r²SCAN+rVV10 run on H-terminated Ge(110) (one H per surface Ge atom), etch step (*Ge)(*GeH)2Ge(OH) + H2O(g) → (*GeH)2Ge(OH)2 + *GeH (H2O breaking the Ge-Ge back bond), 1.36 nm² supercell finished: zero-point correction to the adsorption energy before reaction = 0.07 eV, zero-point correction to the reaction energy (from the separated reactants to the product) = -0.02 eV
r²SCAN+rVV10 run on α-cristobalite SiO2(101) with 4.9 single silanols per nm², band of the O-H stretch of hydrogen-bonded OH bonded to Si (the lower in wavenumber of 2 such; one mode per cell) at the reacting site after the step Mg-O-H* + Hf(NMe2)4 → Mg-O-Hf(NMe2)3* + HNMe2 (earlier: MgCp2 binds at O-H and loses Cp as CpH, then H2O replaces the grafted group's Cp with OH, releasing CpH), 1.6 nm² cell (remark: not checked against measurements; the product may have lower forms) finished: infrared intensity (per cell, field normal to the surface) = 990 km/mol
r2SCAN run on zincblende InAs, Mo on the In site, net charge: +1, number of unpaired electrons: 2 finished: distance from Mo to As (the 4 nearest As) = 2.48 Å
r2SCAN run on rhombohedral LaAlO3 [R-3c, no. 167], N on the O site, charge +3, C1 symmetry, further mode above the host's phonon bands: the 3rd highest of 3, largest on an O with 2 Al and 3 La as neighbours finished: harmonic wavenumber = 833 cm-1
PBE0-D3(BJ)/SMD//B3LYP-D4 run on silicon nitride wet-etch step in which aqueous H3O⁺ breaks the Si-N bond of the model cluster Si(NH2)2(OH)-NHSiH3 by acid hydrolysis, microsolvated by 4 additional waters, etchant at 1 mol L⁻¹, second alternative to the lowest-energy path found, associative mechanism (remark: this method missed its lab check; ωB97M-V's Si-N barriers are far below those from measured etch rates) finished: Gibbs energy barrier at 25 °C (largest rise from the reactants or any minimum reached first) = 60.4 kJ/mol
r²SCAN+rVV10//rev-vdW-DF2 run on acac release from adsorbed SiCl2OC(CH3)(CHC(CH3)(O)) to give adsorbed acac and adsorbed SiCl2 on Sc/Si-terminated ScSi(010) (axes c < a < b), acac: acetylacetonate (remark: not checked against measurements) finished: reaction energy (each species adsorbed separately) = -0.49 eV
PBEsol run on body-centered cubic Nb, V(Nb)-mediated Pd(Nb) diffusion, path: the lowest for long-range travel (remark: this method makes the host too soft in shear; an unconfirmed saddle; this method missed its lab check) finished: slope of the migration barrier with tensile biaxial strain in the (110) plane (minimum over orientations) = -64 meV/%, slope of the migration barrier with tensile biaxial strain in the (110) plane (maximum over orientations) = 53 meV/%, slope of the migration barrier with tensile strain under uniaxial stress along [100] = -4 meV/%
ωB97M-V/C-PCM//B3LYP-D4 run on In–N bond cleavage in [In(OH)3–NH2]⁻ (a cluster model of InN in alkaline solution) by aqueous HF2⁻, 3 additional explicit water molecules, 1 M etchant, pathway in which the metal first binds the incoming group (remark: this method missed its lab check; continuum solvation is poor at so high a charge; includes the metal's uptake of water; the metal may hold too few waters) finished: Gibbs energy of the reactant complex relative to the separated reactants (25 °C) = -46.7 kJ/mol, Gibbs energy of the first intermediate relative to the separated reactants (with the bond whole and a new group other than water on the metal, 25 °C) = -65.0 kJ/mol
transition-state theory on PBEsol with r²SCAN+rVV10's prefactor run on Ti/Au(111) (single adatom, B step, triangular microfacet) (remark: the same calculation in r2SCAN+rVV10 missed its lab check on barriers; the adatom is metastable, as it's lower once it enters or rearranges the surface) finished: rate per path of descending the step by a hop (25 °C) = 15000 s⁻¹, rate per path of descending the step by a hop (100 °C) = 660000 s⁻¹, rate per path of descending the step by a hop (250 °C) = 5.1e+07 s⁻¹, rate per path of descending the step by a hop (400 °C) = 5.6e+08 s⁻¹
r2SCAN run on additional C atom in a-Ti42C17N41, mean across simulation boxes, uncorrected for zero-point motion (remark: not checked against measurements; an unconverged hop may be higher; the glass itself settled at a saddle, which makes this unsure; one hop may have a higher saddle; exchange with the host's own atoms wasn't searched, and may be easier; for H in metallic glasses such barriers are mostly above the measured ones; a learned potential made the glass) finished: activation energy of permeation (per atom, from diamond) = 3.26 eV
r2SCAN run on S at an O vacancy near the interface of SiO2 with the polar faces of 4H-SiC, 0.7 Å into a-SiO2 from interface 2, SiO2/4H-SiC(000-1) (C face) (remark: one site in one model; one charge is only metastable; the same calculation in HSE06 missed its lab check) finished: transition level above valence band of 4H-SiC (0/-1) = 3.68 eV, transition level above valence band of 4H-SiC (0/-2) = 3.52 eV, transition level above valence band of 4H-SiC (-1/-2) = 3.35 eV
r²SCAN on r²SCAN+rVV10 geometries run on bare Co(0001) surface, surface Co atom (bonded to H and 9 Co, and to Al of the adsorbate; level with the adsorbate-free surface's top heavy atom) beside the adsorbed product of the step AlHMe2 → AlMe2* + H*, adsorbate coverage of 1.19 per nm² (remark: the product may have lower forms) finished: Bader charge of Co (ground state) = -0.26 e, Bader charge of Co (with the core hole, counting its charge) = -0.27 e, local spin moment of Co (ground state) = 1.60 μB, local spin moment of Co (with the core hole) = 0.32 μB
RPBE//rev-vdW-DF2 run on HI(ads) on F-precovered Ru(0001) with an F areal density of 11.8 × 10^14 cm⁻², 1.02 nm² surface supercell (remark: the same calculation in rev-vdW-DF2 missed its lab check on clean surfaces; an adsorbed state may be short-lived) finished: change in adsorption energy from the clean surface (positive if weaker) = 0.63 eV
G0W0@ωB97X-D3(BJ)//ωB97X-D3(BJ) run on gaseous Fe(iPr-amd), name: (N,N'-diisopropylacetamidinato)iron (remark: not checked against measurements; a ground state's spin is unsure) finished: binding energy of occupied level 37 (counted from the highest, with levels of like energy grouped) = 18.8 eV, binding energy of occupied level 38 (counted from the highest, with levels of like energy grouped) = 20.2 eV, binding energy of occupied level 39 (counted from the highest, with levels of like energy grouped) = 22.3 eV, binding energy of occupied level 40 (counted from the highest, with levels of like energy grouped) = 23.5 eV, binding energy of occupied level 41 (counted from the highest, with levels of like energy grouped) = 23.5 eV, binding energy of occupied level 42 (counted from the highest, with levels of like energy grouped) = 25.0 eV
LDA run on wurtzite GaN doped with 33.3% Nd on the cation sites, no applied stress, one SQS realization with cell contents Ga32Nd16N48 (remark: not checked against measurements) finished: longitudinal sound speed along c at open circuit = 5.95 km/s
RPBE//r²SCAN+rVV10 run on initially bare Ir(100), after adsorbing 0.9 S per nm², reaction S(g) → S(surface), 1.18 nm² cell (remark: r2SCAN+rVV10 missed its lab check) finished: mean reaction energy (from zero up to this coverage) = -5.36 eV
r²SCAN ΔSCF on r²SCAN+rVV10 geometries run on bare Mo(110) surface, C atom (bonded to H, 2 C and Co, and to Mo of the surface; one of 2 alike) of intact adsorbed CoCp2, adsorbate coverage of 0.89 per nm² (remark: its lab check passed, but had no case like this; partly dissociated, with a bond stretched by over 18%) finished: core-level C 1s binding energy (from the Fermi level, calibrated to one measured line) = 284.26 eV
optB86b-vdW run on monolayer ZrSSe on monolayer SnSe2, S-Zr-Se from the bottom, in the stacking halfway between AbC AbC and AbC BcA, site order bottom to top, uppercase = anion, coherently strained layers (remark: not checked against measurements) finished: electrostatic potential step (vacuum above minus below) = -61.5 mV
HSE06 on r²SCAN geometries run on amorphous In-Ga-Zn oxide (In:Ga:Zn = 3:1:1), O atom (of a hydroxyl; neighbours Ga at 1.92 Å (which has 6 O), Zn at 2.03 Å (5 O), In at 2.59 Å (6 O); H at 0.984 Å; 0.98 Å from the defect) at interstitial H (charge +1; as a hydroxyl; nearest metals Ga at 2.4 Å, Zn at 2.4 Å, Zn at 2.7 Å, In at 3.0 Å and In at 3.2 Å) (remark: such values missed their lab check; a learned potential made the glass; the sign means little, as η is near 1) finished: quadrupole coupling C_Q of ¹⁷O = 6.29 MHz, field-gradient asymmetry η = 0.89
r²SCAN+rVV10 run on (2×1)-reconstructed Si(001) slab with the remaining surface sites capped by Cl atoms, reaction F* + H* → HF(g) (recombinative desorption) at the two atoms of one dimer (Si-F and Ge-H), 2.36 nm² surface cell (remark: not checked against measurements) finished: reaction energy (to the separated products) = 2.84 eV, reaction energy (to the adsorbed products, before desorption) = 2.42 eV, desorption energy of the gaseous product = 0.41 eV
HSE06 run on wurtzite AlN [P63mc, no. 186], Tc on the Al site, charge -1, spin 5/2, about C3v symmetry, nucleus: Al with 4 N at 1.85 to 1.90 Å, 3.07 Å from the atom with the most spin, mean of 3 alike (remark: the isotropic part lacks core polarization) finished: principal ²⁷Al hyperfine value (smallest in size) = 1.61 MHz, principal ²⁷Al hyperfine value (middle in size) = 2.25 MHz, principal ²⁷Al hyperfine value (largest in size) = 3.27 MHz
DD-PBE0 on HSE06 geometries run on α-Al2O3, Os on the Al site, charge +1, spin 1, about C1 symmetry, nucleus: O with 3 Al at 1.90 to 2.07 Å and 1 Os at 1.98 Å, 1.98 Å from the atom with the most spin (remark: not fully relaxed) finished: isotropic ¹⁷O hyperfine coupling a = -2.90 MHz, axial ¹⁷O hyperfine coupling b (A∥ = a + 2b) = 3.72 MHz, net spin on the atom (in its Voronoi cell) = 0.084 electrons
rev-vdW-DF2 run on clean aluminum (111) surface, ordered monolayer of the phosphonic acid C11H23O3P (R-PO(OH)2 → RPO3H* + ½ H2, R = undec-10-enyl), areal density 4.84 nm⁻², 1-molecule supercell (remark: not checked against measurements; a thicker slab binds a little more weakly) finished: reaction energy per molecule (from the uncoated surface and the gas, negative if favourable) = -3.25 eV, reaction energy per area (from the uncoated surface and the gas, negative if favourable) = -15.7 eV/nm²
HSE06 run on beta-Ga2O3 [C2/m, no. 12], defect pair of Be on the Ga site and Cl on the O site, charge +1, spin 1/2, on the Ga site with 4 O at a mean 1.84 Å and the O site with 3 Ga at a mean 1.91 Å, about C1 symmetry, nucleus: O with 1 Be at 1.68 Å and 2 Ga at 1.94 to 2.10 Å, with the most spin finished: principal ¹⁷O hyperfine value (smallest in size) = 28.9 MHz, principal ¹⁷O hyperfine value (middle in size) = 30.5 MHz, principal ¹⁷O hyperfine value (largest in size) = -275 MHz, core-polarization part of the isotropic ¹⁷O hyperfine coupling = 87.3 MHz
r2SCAN run on amorphous In2O3, O atom (bonded to 3 In; 2.84 Å from the defect) at interstitial H (charge -1; as H on metal; nearest metals In at 1.8 Å, In at 2.0 Å, In at 3.1 Å, In at 3.2 Å and In at 3.2 Å) (remark: not checked against measurements; a learned potential made the glass; usually not the lowest form at this charge; without the cell's charged background, about 0.2 eV higher per unit of positive charge; with the core hole its sign may differ) finished: initial-state O 1s binding-energy shift (relative to its element's mean in the defect-free film) = -0.14 eV, initial-state O 1s binding-energy shift (relative to the same atom without the defect) = -0.06 eV
r²SCAN on HSE06 geometries run on rocksalt MgO, defect pair of F on the O site and N on the O site, charge +1, spin 1/2, about C2 symmetry, nucleus: Mg with 4 O at 2.02 to 2.10 Å, 1 N at 2.10 Å and 1 F at 2.25 Å, 2.1 Å from the atom with the most spin, mean of 2 alike (remark: the sign means little, as η is near 1) finished: quadrupole coupling eQVzz/h of ²⁵Mg = 8.70 MHz
r²SCAN on HSE06 geometries run on rutile GeO2, Y on the Ge site, charge +1, spin 1, about C2v symmetry, nucleus: O with 2 Ge at 1.82 Å and 1 Y at 2.11 Å, 2.88 Å from the atom with the most spin, mean of 2 alike finished: net spin on the atom (in its Voronoi cell) = 0.027 electrons
PBEsol run on cubic W [Im-3m, no. 229], randomly placed Mo atoms on W sites, N_defects/N_sites = 6.0/100 finished: typical distance from Mo to the nearest Mo = 3.22 Å, typical distance from Mo to the nearest W = 2.72 Å, typical distance from W to the nearest W = 2.72 Å
r2SCAN run on hexagonal VN [P-6m2, no. 187], vacancy-assisted Mn migration, occupying the N lattice site, associated with a missing N atom finished: Bader charge of Mn (at the transition state) = -0.52 e, magnetic moment of Mn (at the transition state) = 0.12 μB, relaxation volume (at the transition state) = 11.8 Å³, shortest Mn-N distance (at the transition state) = 2.00 Å, shortest Mn-V distance (at the transition state) = 2.07 Å
r²SCAN with a full core hole run on amorphous ternary oxide containing indium and zinc in a mole ratio of 5 to 1, O atom (neighbours Zn at 1.99 Å (which has 4 O), In at 2.10 Å (5 O), In at 2.20 Å (5 O), In at 2.38 Å (5 O); 3.97 Å from the defect) at an O vacancy (charge +2; the missing O was bonded to 4 In; nearest metals In at 2.2 Å, In at 2.2 Å, In at 2.4 Å, In at 2.4 Å and In at 3.0 Å), convolved with a 1 eV broadening function, energies calibrated on the observed peak of ZnO (remark: not checked against measurements; a learned potential made the glass) finished: peak cross-section of the O K-edge absorption (1st of 2 peaks) = 1.07 Mb, peak cross-section of the O K-edge absorption (2nd of 2 peaks) = 0.76 Mb
PBEsol on r²SCAN+rVV10 geometries run on free-standing (-111) slab of monoclinic (P21/c) Hf0.5Zr0.5O2 with 6 cation layers, Hf and Zr in alternate planes, with 2 H2O taken up on each face, doped with 1 Sr for Hf and 1 O vacancy per 44 Å² cell, dopants in the second cation layer at the face with the higher vacuum level before doping (remark: not checked against measurements) finished: solution energy (taking up rock-salt SrO and giving off monoclinic HfO2) = 1.276 eV per Sr
HSE06 run on wurtzite GaN [P63mc, no. 186], defect pair of Cd on the Ga site and Si on the Ga site, charge +1, spin 1/2, about C1 symmetry, nucleus: Ga with 4 N at 1.92 to 1.99 Å, 1.95 Å from the atom with the most spin (remark: the isotropic part lacks core polarization) finished: isotropic ⁶⁹Ga hyperfine coupling a = -95.4 MHz, axial ⁶⁹Ga hyperfine coupling b (A∥ = a + 2b) = 1.38 MHz